DFT results

1. BIr6Y2 in No. 225: r2SCAN permittivity at 633 nm (ε1) 2.9, permittivity at 633 nm (ε2) 16
2. Zr5Ti4Ir4 in I4/m: r2SCAN permittivity at 633 nm (ε1) 2.0, permittivity at 633 nm (ε2) 21
3. Li2Mg6Au in P-3m1: r2SCAN permittivity at 633 nm (ε1) -22, permittivity at 633 nm (ε2) 20
4. B2IrLaRu in No. 119: r2SCAN permittivity at 633 nm (ε1) 10, permittivity at 633 nm (ε2) 13
5. BNiV in No. 63: r2SCAN permittivity at 633 nm (ε1) 2.3, permittivity at 633 nm (ε2) 25
6. HfIr6Zr in No. 123: r2SCAN permittivity at 633 nm (ε1) 2.8, permittivity at 633 nm (ε2) 22
7. Bi4LaScY2 in No. 10: r2SCAN+rVV10 permittivity at 633 nm (ε1) 9.1, permittivity at 633 nm (ε2) 14
8. GaInMg2 in No. 123: r2SCAN permittivity at 633 nm (ε1) -9.1, permittivity at 633 nm (ε2) 24
9. Y2PdCuAl4 in Amm2: r2SCAN permittivity at 633 nm (ε1) -0.04, permittivity at 633 nm (ε2) 22
10. La3Si7Sr2 in No. 189: r2SCAN permittivity at 633 nm (ε1) 7.1, permittivity at 633 nm (ε2) 19
11. AlHPuSi in No. 187: r2SCAN permittivity at 633 nm (ε1) 11, permittivity at 633 nm (ε2) 15
12. CaCo2As2 in I4/mmm: r2SCAN permittivity at 633 nm (ε1) -0.14, permittivity at 633 nm (ε2) 16
13. MgAg4 in Immm: r2SCAN permittivity at 633 nm (ε1) -17, permittivity at 633 nm (ε2) 3.7
14. In2LaMgZn in No. 119: r2SCAN permittivity at 633 nm (ε1) 0.82, permittivity at 633 nm (ε2) 19
15. NbRhPt in Cmcm: r2SCAN permittivity at 633 nm (ε1) 2.3, permittivity at 633 nm (ε2) 33
16. GeIrTm in No. 62: r2SCAN permittivity at 633 nm (ε1) 6.2, permittivity at 633 nm (ε2) 14
17. Al4Co2NiPt in No. 166: r2SCAN permittivity at 633 nm (ε1) 4.0, permittivity at 633 nm (ε2) 9.9
18. AgAlZn in No. 156: r2SCAN permittivity at 633 nm (ε1) -28, permittivity at 633 nm (ε2) 22
19. HoZn2 in No. 74: r2SCAN permittivity at 633 nm (ε1) -7.0, permittivity at 633 nm (ε2) 13
20. Ru2Ti3Zn in No. 123: r2SCAN permittivity at 633 nm (ε1) 6.3, permittivity at 633 nm (ε2) 31
21. Co3Cu2Ga8 in No. 65: r2SCAN permittivity at 633 nm (ε1) 2.0, permittivity at 633 nm (ε2) 16
22. NS2Sc6 in No. 14: r2SCAN permittivity at 633 nm (ε1) -0.76, permittivity at 633 nm (ε2) 12
23. Al2Ir3Mo in No. 123: r2SCAN permittivity at 633 nm (ε1) 7.9, permittivity at 633 nm (ε2) 29
24. PPd8Te2 in No. 12: r2SCAN permittivity at 633 nm (ε1) -1.2, permittivity at 633 nm (ε2) 15
25. austenite (Fe): r2SCAN permittivity at 633 nm (ε1) -6.6, permittivity at 633 nm (ε2) 17
26. Fe5Zn2Ga in I4/mmm: r2SCAN permittivity at 633 nm (ε1) -6.2, permittivity at 633 nm (ε2) 19
27. IrRh2Sc3Sn3 in No. 189: r2SCAN permittivity at 633 nm (ε1) 17, permittivity at 633 nm (ε2) 23
28. N6Ti5Zr in No. 12: r2SCAN permittivity at 633 nm (ε1) -9.2, permittivity at 633 nm (ε2) 2.5
29. H2Pa2SSe in No. 164: r2SCAN permittivity at 633 nm (ε1) 0.50, permittivity at 633 nm (ε2) 5.7
30. Ag2InZn in No. 123: r2SCAN permittivity at 633 nm (ε1) -27, permittivity at 633 nm (ε2) 26
31. La6Rh2PtN in R3: r2SCAN permittivity at 633 nm (ε1) 1.3, permittivity at 633 nm (ε2) 14
32. Y2Ni2Al in Cmmm: r2SCAN permittivity at 633 nm (ε1) -6.2, permittivity at 633 nm (ε2) 18